According to TASK, an O vacancy with added S near the interface of amorphous HfO2 on amorphous SiO2 (1.2 Å into the amorphous HfO2 from interface 1) (remark: one site in one model; the defect moves or rebonds away from this site; includes a wider rearrangement of the stack; the same calculation in HSE06 missed its lab check) has a transition level above valence band of amorphous HfO2 (+4/0) of 1.30 eV. According to TASK, O_i point defect near the interface of a-HfO$_2$ on a-Al$_2$O$_3$ (in amorphous HfO$_2$, 3.1 Å away from interface 1, relaxed coordination 2 × Hf + 1 × O in charge state +2 and 3 × Hf in charge state -2) (remark: one site in one model; one charge is only metastable; the glass itself may hold the carrier; not converged with the cell's size; the same calculation in HSE06 missed its lab check) has a transition level above valence band of amorphous HfO2 (+2/+1) of -0.23 eV.